Simulation summary

## reaction Ni(tmeda)(CH3)Cl* + H* → Ni(tmeda)Cl* + CH4* on Al/Ni-terminated NiAl(110), tmeda: tetramethylethylenediamine
r2SCAN+rVV10//rev-vdW-DF2 results
remark: this method puts whole depositions too far uphill; a bond is so stretched that an adsorbate may be little more than its pieces
reaction energy (each species adsorbed separately): -1.15 eV

## rutile SnO2 [P42/mnm], F on O's site next to In on Sn's site, charge 0, atom: In with 5 O at 2.09 to 2.14 Å and 1 F at 2.29 Å, part of the defect
r²SCAN results
Bader charge of In (ground state): 2.02 e

## Al(CH3CH(CH2)CH3)F2 adsorbate on IrAl(110) with mixed Al/Ir termination
detailed balance with unit sticking on optB88-vdW//rev-vdW-DF2 results
remark: the same calculation in rev-vdW-DF2 missed its lab check on binding energies
log10 of the desorption rate constant in s⁻¹ (200 °C): -5.9
log10 of the desorption rate constant in s⁻¹ (300 °C): -1.7
log10 of the desorption rate constant in s⁻¹ (400 °C): 1.3

## Al3Zr [I4/mmm], jump of one host Zr atom into a neighboring Zr vacancy, 4 Å jump with fractional vector 0, -1, 0, D023 structure
RPBE + a wind-force scattering model results
remark: the same calculation in r2SCAN missed its lab check; may depend on the cell's size; the crystal distorts easily, so it may depend on the cell; another atom leaves its site on the way; its sign is often wrong in transition metals; the jump passes through an intermediate minimum
electron-wind coefficient K, the wind's effective charge times the resistivity (negative if pushed along the electron flow) (current along the jump): -342 μΩ cm